[r2SCAN meta-GGA] 6H-SiC (space group P63mc), (11-20) surface: VBM depth below vacuum = 5.59 eV; vs experiment: SiC (phase not stated): ionisation energy 6.46 eV (p-type; sum of electron affinity and band gap)
[r2SCAN meta-GGA] tetragonal Sr3SiO5(100) (space group P4/ncc, tetragonal): VBM depth below vacuum = 3.57 eV
[r2SCAN meta-GGA] tetragonal MgAl2O4(110) (space group I-42d, tetragonal): VBM depth below vacuum = 6.75 eV
[r2SCAN meta-GGA] orthorhombic BeScON(100) (space group Pca21, orthorhombic): VBM depth below vacuum = 4.93 eV
[r2SCAN meta-GGA] chalcopyrite BeCN2 (space group I-42d), (110) surface: VBM depth below vacuum = 6.37 eV
[r2SCAN meta-GGA] PbFCl-type ZrOS(001): VBM depth below vacuum = 6.97 eV
[r2SCAN meta-GGA] rhombohedral BeB12N2(10-14) (space group R-3m, rhombohedral): VBM depth below vacuum = 5.51 eV
[r2SCAN meta-GGA] trigonal Sc4In2O9(01-12) (space group P-3c1, trigonal): VBM depth below vacuum = 5.81 eV
[r2SCAN+U] orthorhombic CrMo2F9(110) (space group Cmcm, orthorhombic): VBM depth below vacuum = 7.94 eV
[r2SCAN meta-GGA] rhombohedral Rh2S3(01-12) (space group R-3c, rhombohedral): VBM depth below vacuum = 5.52 eV
[r2SCAN meta-GGA] monoclinic GaTi2SbO8(211) (space group P2/c, monoclinic): VBM depth below vacuum = 7.33 eV
[r2SCAN meta-GGA] monoclinic Rb6As2TeSe3S4(011) (space group P21/m, monoclinic): VBM depth below vacuum = 4.92 eV
[r2SCAN meta-GGA] rhombohedral NaOsO3(0001) (space group R-3, rhombohedral): VBM depth below vacuum = 3.20 eV
[r2SCAN meta-GGA] Ba8Mn8O21 (space group C2), (10-1) surface: VBM depth below vacuum = 3.18 eV
[r2SCAN+rVV10] chalcopyrite ZnSnAs2 (space group I-42d), (110) surface: VBM depth below vacuum = 5.08 eV
[r2SCAN meta-GGA] cubic BaSO4(100) (space group P-43m, cubic): VBM depth below vacuum = 5.50 eV
[r2SCAN meta-GGA] cubic SrMn3O4(110) (space group P-43m, cubic): VBM depth below vacuum = 3.26 eV
[r2SCAN meta-GGA] βII-Li3VO4(010): VBM depth below vacuum = 6.54 eV
[r2SCAN meta-GGA] CdAs (space group Pbca), (100) surface: VBM depth below vacuum = 4.98 eV
[r2SCAN meta-GGA] orthorhombic RbK2LiGe2Si2(001) (space group Pnma, orthorhombic): VBM depth below vacuum = 2.40 eV
[r2SCAN+rVV10] rhombohedral CdTe(11-20) (space group R-3, rhombohedral): VBM depth below vacuum = 5.75 eV; vs experiment: CdTe (F-43m): ionisation energy 5.7 eV
[r2SCAN meta-GGA] orthorhombic Mg3MoN4(010) (space group Pmn21, orthorhombic): VBM depth below vacuum = 4.78 eV
[r2SCAN meta-GGA] LiBH4 (space group P42/m), (100) surface: VBM depth below vacuum = 7.61 eV
[r2SCAN meta-GGA] orthorhombic NiAlBO4(010) (space group Pnma, orthorhombic): VBM depth below vacuum = 4.95 eV